OH-terminated α-Al2O3(0001) with a bridging-OH coverage of 15.3 per nm², reaction O-H* + Hf(OtBu)4 → O-Hf(OtBu)3* + tBuOH (first ligand exchange), surface supercell of 1.37 nm² | RPBE//r2SCAN+rVV10 (remark: r2SCAN+rVV10 missed its lab check on barriers) | energetic span of the reaction path, desorption included (largest rise from any state to a later one): 2.53 eV
C diffusion into the Mo(110) surface, 1.8 × 10¹⁴ C atoms/cm², from the preferred adsorption site to the preferred site up to 2.15 Å below the surface | BEEF-vdW on rescaled rev-vdW-DF2 geometries | overall classical barrier height (ZPE excluded): 1.68 eV
amorphous AlOF, ligand transfer F* + TiCl4 → Cl* + TiFCl3, which hands Cl to a top Al atom (originally bonded to 4 F and 2 O), cell area 1.39 nm² | rev-vdW-DF2//r2SCAN+rVV10 (remark: r2SCAN+rVV10 missed its lab check on barriers; a higher saddle may lie on the way; a lower path may exist; one site of one small amorphous model; the barrier may be largely the molecule's release from another site; the product has a lower form; the starting site has a lower form) | effective barrier including desorption, defined as the largest rise from any state to a later state: 2.32 eV
N penetration into NiSi(111) (Ni/Si termination), axes b < a < c, the most weakly bound atom of an adsorbed layer of 5.2 N atoms/nm² (4 per cell), with the others left on the surface, from its most stable site up to 2.15 Å deep to that 2.15 to 4.3 Å deep | rev-vdW-DF2 (remark: not checked against measurements; the layer reconstructs the surface, and other reconstructions may be lower) | overall classical barrier height (ZPE excluded): 1.38 eV | barrier zero-point correction ΔZPE: -0.04 eV | pre-exponential factor at 300 °C: 9.3e+12 s⁻¹